Task: estimate the r²SCAN+rVV10 result for a tetragonal ZrO2 (001)/tetragonal WSi2 (001) stack (remark: carriers leaked into the film; this method missed its lab check).
Answer: out-of-plane ε_∞ of the film 4.71

Task: estimate the r²SCAN+rVV10 result for a monoclinic HfO2 (10-1)/cubic NiAl (110) stack (remark: this method missed its lab check).
Answer: out-of-plane ε_∞ of the film 4.43

Q: What does r²SCAN+rVV10 give for Pn-3m SiC2N4(100), distorted by relaxation, on P-6m2 WN(10-10) (remark: this method missed its lab check)?
A: The out-of-plane ε_∞ of the film is 2.40.

Q: What does r²SCAN+rVV10 give for I-42d SiO2(001), distorted by relaxation, on I4/mmm WSi2(001) (remark: this method missed its lab check)?
A: The out-of-plane ε_∞ of the film is 2.25.

Task: estimate the r²SCAN+rVV10 result for a cubic ZrO2 (111)/1L MoS2 stack (remark: this method missed its lab check).
Answer: out-of-plane ε_∞ of the film 5.34

Task: estimate the r²SCAN+rVV10 result for a trigonal Ca(OH)2 (0001)/bcc W (110) stack (remark: this method missed its lab check).
Answer: out-of-plane ε_∞ of the film 2.49

Q: What does r²SCAN+rVV10 give for I41/amd HfSiO4(101) on P42/mnm IrO2(100) (remark: this method missed its lab check)?
A: The out-of-plane ε_∞ of the film is 3.78.

Task: estimate the r²SCAN+rVV10 result for P42/mnm MgF2(101) on Im-3m Fe(110) (remark: this method missed its lab check).
Answer: out-of-plane ε_∞ of the film 1.98

Q: What does r²SCAN+rVV10 give for an epitaxial SrF2/Si (111) stack (remark: not checked against measurements)?
A: The out-of-plane ε_∞ of the film is 2.22.

Q: What does r²SCAN+rVV10 give for P21 HfZrO4(001) on Im-3m Mo(100) (remark: this method missed its lab check)?
A: The out-of-plane ε_∞ of the film is 4.78.

Task: estimate the r²SCAN+rVV10 result for a trigonal Si3N4 (10-10)/hexagonal Co (10-11) stack, which rearranged (remark: this method missed its lab check).
Answer: out-of-plane ε_∞ of the film 4.07

Task: estimate the r²SCAN+rVV10 result for an orthorhombic AlGaN2 (100)/tetragonal MoO2 (101) stack (remark: this method missed its lab check).
Answer: out-of-plane ε_∞ of the film 4.75

Task: estimate the r²SCAN+rVV10 result for a rhombohedral LaAlO3 (11-20) (distorted by relaxation)/cubic CoSi2 (110) stack (remark: this method missed its lab check).
Answer: out-of-plane ε_∞ of the film 4.46

Task: estimate the r²SCAN+rVV10 result for P4/nmm LaOF(001) on Fm-3m NbN(100) (remark: this method missed its lab check).
Answer: out-of-plane ε_∞ of the film 3.15

Q: What does r²SCAN+rVV10 give for a triclinic HfZrO4 (101)/fcc Ag (110) stack (remark: this method missed its lab check)?
A: The out-of-plane ε_∞ of the film is 4.57.

Task: estimate the r²SCAN+rVV10 result for a zircon-type HfSiO4 (101)/bcc Mo (110) stack (remark: this method missed its lab check).
Answer: out-of-plane ε_∞ of the film 3.77

Q: What does r²SCAN+rVV10 give for a perovskite YScO3 (001)/bcc Ta (110) stack (remark: this method missed its lab check)?
A: The out-of-plane ε_∞ of the film is 4.44.

Task: estimate the r²SCAN+rVV10 result for a hexagonal Si3N4 (10-10)/hexagonal Ti (0001) stack, which rearranged (remark: this method missed its lab check).
Answer: out-of-plane ε_∞ of the film 4.02

Q: What does r²SCAN+rVV10 give for a SiO2/4H-SiC (11-20) stack, slab 3 of 3 (remark: not checked against measurements)?
A: The out-of-plane ε_∞ of the film is 2.00.

Task: estimate the r²SCAN+rVV10 result for Pnma YF3(010) on P42/mnm IrO2(100) (remark: this method missed its lab check).
Answer: out-of-plane ε_∞ of the film 2.59

Task: estimate the r²SCAN+rVV10 result for an orthorhombic CaZrO3 (010)/fcc Al (100) stack (remark: carriers leaked into the film; this method missed its lab check).
Answer: out-of-plane ε_∞ of the film 4.23

Task: estimate the r²SCAN+rVV10 result for a cubic LaAlO3 (110) (distorted by relaxation)/cubic RuAl (110) stack (remark: this method missed its lab check).
Answer: out-of-plane ε_∞ of the film 4.45

Q: What does r²SCAN+rVV10 give for a cubic ZrO2 (110)/fcc Cu (110) stack (remark: this method missed its lab check)?
A: The out-of-plane ε_∞ of the film is 5.33.

Task: estimate the r²SCAN+rVV10 result for a hexagonal BN (0001)/hexagonal WC (11-20) stack (remark: this method missed its lab check).
Answer: out-of-plane ε_∞ of the film 2.73